DFT results

Compound; Space group; System; Theory; Remark; Result
the reaction Rh(hfac)(CO)2(g) + 5/4 O2(g) → Rh(s) + CF3CHO(g) + 3/2 CF2O(g) + 1/2 CO2(g) + 3 CO(g); -; hfac: hexafluoroacetylacetonate; r²SCAN+rVV10//rev-vdW-DF2; this method missed its lab check, putting depositions too far uphill; "reaction energy (electronic) -1.58 eV; free energy change of the reaction at 200 °C, 1 bar of each gas -4.76 eV; free energy change of the reaction at 300 °C, 1 bar of each gas -5.37 eV; free energy change of the reaction at 400 °C, 1 bar of each gas -5.97 eV"
rutile cell of 8 TiO2 formula units in which silicon replaces 1 of the titanium atoms; -; P-1 phase under (101) epitaxial strain to match IrO2; r²SCAN+rVV10; not checked against measurements; "Si-site ECoN 5.9; max. Si displacement from ideal site 0.00 angstrom; max. O displacement from ideal site 0.16 angstrom"
vacancy-compensated Y-doped ZrO2 in the antipolar Pbca structure, 6.25% Y on cation sites, 1.56% V_O on O sites; -; epitaxial constraint: polar phase (111), biaxial strain -2%, orientation of lowest energy for this phase, 1 SQS, Zr30Y2O63; r²SCAN+rVV10; -; "cell volume normalized per cation site 33.29 Å3; mean biaxial stress (tension positive) -7.6 GPa"
Si nitride Si-N bond cleavage by HF2⁻ (Si(OH)3-NHSi(OH)3 cluster, aqueous phase); -; 3 additional explicit H₂O, etchant at 1 mol L⁻¹, associative reaction path; ωB97M-V/SMD//B3LYP-D4; "this method missed its lab check; the change with temperature is unreliable; ωB97M-V's Si-N barriers are far below those from measured etch rates"; "Gibbs free energy of activation ΔG‡ at 80 °C for the greatest climb from the reactants or any previously reached minimum 57.0 kJ mol⁻¹; per-bond log10 TST rate (rate in s⁻¹) for 1 M etchant at T = 80 °C 4.4"
isolated system of one neutral lithium atom and one neutral rhodium atom; -; lowest state identified, atoms colliding head-on, vs. initial relative kinetic energy; scalar-relativistic MP2; not checked against measurements; "minimum interatomic separation R_min in a collision at 1 eV 1.419 angstrom; minimum interatomic separation R_min in a collision at 3 eV 1.304 angstrom; minimum interatomic separation R_min in a collision at 10 eV 1.124 angstrom; minimum interatomic separation R_min in a collision at 30 eV 0.928 angstrom; minimum interatomic separation R_min in a collision at 100 eV 0.695 angstrom; minimum interatomic separation R_min in a collision at 300 eV 0.4968 angstrom"
gaseous YOCl; -; name: chlorooxoyttrium; B2GP-PLYP-D3(BJ)//ωB97X-D3(BJ); not checked against measurements; "vertical ionization potential 9.52 eV; IE_ad 9.00 eV; vertical EA 1.28 eV; adiabatic electron affinity EA_ad 1.40 eV; vertical detachment energy of the anion 1.42 eV"
aqueous Si–N bond cleavage in Si(NH2)3-NH2 (Si3N4 cluster model) by H2O with the assistance of H3PO4; -; 3 additional explicit H₂O, etchant at 1 mol L⁻¹, associative reaction path; ωB97M-V/C-PCM//B3LYP-D4; this method missed its lab check; "free energy of the Si–N bond-breaking transition state TS4 relative to the isolated reactants at 25 °C -29.6 kJ mol⁻¹; relative free energy of the product complex (PC) at 25 °C, with the sum of the isolated reactants set to zero -110.3 kJ mol⁻¹"
the reaction cyclo[CCCHCHCH]* → CHCHCHCC* on Mo(111); -; -; harmonic transition-state theory on RPBE//rev-vdW-DF2; -; "log10 k_fwd (s⁻¹) at 200 °C 3.4; log10 k_fwd (s⁻¹) at 300 °C 5.2; log10 k_fwd (s⁻¹) at 400 °C 6.4; decadic logarithm of the backward rate coefficient in s⁻¹ at 300 °C 3.1"
gaseous Ir(OH)3; -; name: trihydroxoiridium; ωB97M-V//ωB97X-D3(BJ); -; ground-state multiplicity 1
gas-phase reaction As(CF3)Cl2 → AsCl2 + CF3; -; -; a collision-limit estimate on r²SCAN-D4//PBE0-D3(BJ); not checked against measurements; "log10 of the upper limit to the high-pressure-limit rate constant (s⁻¹) at 200 °C -4.8; log10 of the upper limit to the high-pressure-limit rate constant (s⁻¹) at 300 °C -0.6; log10 of the upper limit to the high-pressure-limit rate constant (s⁻¹) at 400 °C 2.3"
amorphous phase of In-Ga-Zn-O with 2:3:1 cation stoichiometry; -; In atom (bonded to 6 O at 2.06 to 2.31 Å), melt-quench model no. 2, without defects; r²SCAN; "such values missed their lab check, which had only other elements; a learned potential made the glass; the sign means little, as η is near 1"; "¹¹⁵In nuclear quadrupole coupling constant (C_Q) 201 MHz; asymmetry ηQ of the quadrupole coupling tensor 0.94"
one Fe adatom on unsupported graphene with a double vacancy whose 4 dangling bonds are each capped by one H; -; -; HSE06+rVV10 on r²SCAN+rVV10 geometries; the same calculation in r2SCAN+rVV10 missed its lab check; "E_bind at the most favourable binding site, free-atom reference, positive when bound 0.54 eV; ETS (through-sheet penetration, free atom = 0) 0.18 eV; ΔE_min (ref. adatom on pristine sheet) -0.40 eV; transition-state energy of through-layer migration, adatom on the pristine layer as reference 0.32 eV"
amorphous phase of Al2O3; -; reaction Al-O + H2S → Al-SH + H-O of one molecule with one Al-O bond, adsorbate-free starting structure, one typical 1.75 Å bond, first shell of the target Al: 4 O, of the leaving O: 3 Al at 123° and 132° to the bond; r²SCAN+rVV10; a learned potential made the glass; "partial charge of the attacked aluminum from Bader analysis 2.48 e; net atomic charge of the leaving O from Bader analysis -1.67 e"
gas-phase oxidative addition Ru(chd)(CO)2 + SiH2Cl2 → Ru(SiH2Cl)(chd)Cl(CO)2; -; chd: 1,3-cyclohexadiene; PBE0-D3(BJ)//ωB97X-D3(BJ); the same calculation in ωB97M-V missed its lab check on transition metals' reaction enthalpies; 298 K reaction enthalpy -54.5 kJ mol⁻¹
isolated system of one neutral lithium atom and one neutral potassium atom; -; lowest state identified, atoms colliding head-on, vs. initial relative kinetic energy; scalar-relativistic MP2; not checked against measurements; "minimum interatomic separation R_min in a collision at 1000 eV 0.2439 angstrom; minimum interatomic separation R_min in a collision at 3000 eV 0.1283 angstrom"
enol of pentane-2,4-dione adsorbed on the clean (110) face of GaAs; -; adsorbed as the whole molecule, 0.74 per square nanometre; ωB97M-V//r²SCAN+rVV10; the same calculation in r2SCAN+rVV10 missed its lab check; adsorption energy E_ads (negative = exothermic) -1.17 eV
AlMe3 adsorbed on β-Si3N4(10-10) with 4.5 NH2 and 4.5 NH per nm²; -; adsorbed as the whole molecule, 0.76 per square nanometre; ωB97M-V//r²SCAN+rVV10; "not checked against measurements; counts from the monomer, though the vapour can be largely dimers"; adsorption energy E_ads (negative = exothermic) -1.63 eV
β-gallia; -; diffusion of interstitial Ag, path: the lowest for long-range travel along one line, charge +1; HSE; not checked against measurements; "Em 0.07 eV; pressure derivative of the migration barrier, dE_m/dP -0.3 Å3; ∂Em/∂ε_biax in the (001) plane, tensile strain positive -13 meV/%; strain sensitivity of the diffusion (migration) barrier, ∂Em/∂ε, uniaxial stress along [100], tension positive -5 meV/%"
cubic nickel disilicide (NiSi2); Fm-3m; slip by 1/2[1-10] on (111), slip between the closely spaced atomic planes, d = 0.78 Å; r²SCAN; -; modulus of the Burgers vector for this slip 3.809 angstrom
FSG dielectric (SiOF) with [F] = 7 at.% (Si36F8O68); -; one H2O molecule, most stable location in one simulation box, center-to-nearest-atom distance in undisturbed glass: 3.23 Å, shortest contact: H···F 2.33 Å; PBE0-D3(BJ) on r²SCAN+rVV10 geometries; "not checked against measurements; the glass is a bond-switching model"; solution energy E_sol (gas-phase reference, negative = bound) -0.50 eV
oxygen-assisted activation H2* + O* → OH* + H* on Ru(0001) precovered with 11.8 O per nm²; -; cell cross-section 1.02 nm^2; rev-vdW-DF2; -; "dTS(H–H) of the breaking bond 0.97 angstrom; TS H···O distance (bond formation) 1.35 angstrom; absolute value of the transition-state imaginary frequency, frozen slab 1247 1/cm; net atomic Bader charges summed over the adsorbate in the transition state -0.65 e; zero-point energy correction to the forward activation energy 0.03 eV"
one N atom replacing one O atom in a-InGaZnO4 at a reduced density of 5.24 g/cm³; -; first shell of the O site before the defect is introduced: Ga at 1.82 Å, In at 2.15 and 2.19 Å; HISS; "a learned potential made the glass; not checked against measurements, and a related check on crystals missed; one site in one model"; "charge-state transition level (+/-) under the CBM 1.30 eV; charge-state transition level (+/-) referenced to the VBM 2.14 eV"
pristine C54-TiSi2(001); -; "reaction Hf(NMe2)4 → C8H23HfN4* + H* (by C-H scission; Hf(NMe2)4 = tetrakis(dimethylamido)hafnium) at a full inhibitor layer of 3-hexyne (bound by hexyne → C6H9* + H*; 2.6 per nm²), simulation cell cross-section 1.57 nm²"; r²SCAN+rVV10; the slab has a lower form; "length of the reacting C–H bond in the transition-state structure 2.13 angstrom; length of the reacting H–Ti bond in the transition-state structure 1.92 angstrom; length of the reacting C–Si bond in the transition-state structure 3.68 angstrom"
gaseous Zr(NH2)(NMe2); -; name: amido(dimethylamido)zirconium; binary-encounter-Bethe (BEB) theory on Hartree-Fock orbitals with an ωB97M-V threshold; "not checked against measurements; its ionization threshold is unsure; Hartree-Fock's electronic state may differ from DFT's; a ground state's spin is unsure; spin-contaminated"; "ionization rate constant Kiz for Maxwellian electrons at Te = 2 eV 2.4e-15 m³/s; ionization rate constant Kiz for Maxwellian electrons at Te = 3 eV 9.7e-15 m³/s; ionization rate constant Kiz for Maxwellian electrons at Te = 5 eV 3.8e-14 m³/s; ionization rate constant Kiz for Maxwellian electrons at Te = 10 eV 1.4e-13 m³/s"
amorphous In-Zn-O with In:Zn = 1:1; -; "O atom (bonded to 3 In and 1 Zn; 3.42 Å from the defect) at an O vacancy (charge +2; the missing O was bonded to 4 In; nearest metals In at 2.1 Å, In at 2.3 Å, In at 2.3 Å, In at 2.6 Å and Zn at 3.0 Å)"; r²SCAN; "such values missed their lab check; a learned potential made the glass"; "¹⁷O C_Q -2.12 MHz; asymmetry ηQ of the quadrupole coupling tensor 0.72"
fourth transition state in the aqueous cleavage of the Si-Ge bond of Si(GeH3)F2-GeH3 (a cluster model of SiGe) by F⁻; -; "3 further explicit waters, etchant at 1 mol/L, associative path; at this point: 2 H transfers"; B3LYP-D4/C-PCM; -; "Si–Ge(leaving group) distance 6.036 angstrom; imaginary frequency magnitude 488 1/cm"
Σ7 (111) twist grain boundary in fcc Ir; -; -; RPBE; not checked against measurements; work of separation of the interface 3.40 J m-2
missing O atom near the interface of amorphous HfO2 with amorphous InGa3Zn2O8; -; distance to interface 2 = 2.6 Å, in a-InGa3Zn2O8, nearest neighbors 1 × Ga, 1 × In, 1 × Zn; TASK; "one site in one model; the glass itself may hold the carrier; not converged with the cell's size; a lower structure may be missing; the same calculation in HSE06 missed its lab check"; +2/0 trap level above the valence band edge of amorphous InGa3Zn2O8 2.15 eV
amorphous HfF4; -; top Hf atom (originally bonded to 6 F) carrying 2 CO, 1.39 nm² cell; r²SCAN+rVV10; "a state may be metastable; one site of one small amorphous model"; "Bader charge of the Hf atom 2.87 e; total Bader charge of the ligands 0.10 e; outward atomic displacement of Hf -0.06 angstrom; minimum Hf-surface bond length 2.11 angstrom; residual coordination number of the Hf atom to the surface 4"
the gas-phase dissociation SiOCl2 → SiCl2 + O; -; -; CCSD(T)//ωB97X-D3(BJ); not checked against measurements; bond cleavage energy at 0 K 5.46 eV
orthorhombic disilicon dinitride oxide (Si2N2O); Cmc21; Al(Si)–H(i), charge -1, spin 1/2, about C1 symmetry, nucleus: Al with 1 O at 1.71 Å and 3 N at 1.83 to 1.84 Å, part of the defect, 3.29 Å from the atom with the most spin; HSE; this charge is never the stable one; "quadrupole coupling constant CQ(²⁷Al) 2.56 MHz; asymmetry of the EFG tensor 0.36; site spin magnetisation (Voronoi-cell integration) 0.000 electrons"
amorphous In-Ga-O with In:Ga = 3:1; -; "O atom (bonded to 4 In; 2.40 Å from the defect) at interstitial H (charge +1; as a hydroxyl; nearest metals In at 2.6 Å, In at 2.6 Å, Ga at 2.8 Å, In at 2.8 Å and In at 3.2 Å)"; r²SCAN; "not checked against measurements; a learned potential made the glass; includes a lasting rearrangement of the glass; without the cell's charged background, about 0.2 eV higher per unit of positive charge; with the core hole its sign may differ"; "initial-state O 1s core-level binding energy shift relative to the O average in the defect-free film 0.20 eV; change in the atom's initial-state O 1s binding energy on introducing the defect -0.16 eV"